Within r2SCAN, Nb7Te6 (P-1) is found to have a DOS at E$_{F}$ with SOC of 0.44 per eV per atom. Within r2SCAN, tetragonal Pt$_{4}$B (P4/nmm, no. 129) is found to have a DOS at E$_{F}$ with SOC of 0.55 per eV per atom and a cohesive energy E$_{c}$ including the spin-orbit interaction of 5.46 eV per atom.